We ran r²SCAN+rVV10 on the Na_i defect in α-GeTe and found that its distance between Na and its nearest neighbor Te in the +1 charge state is 2.84 Å.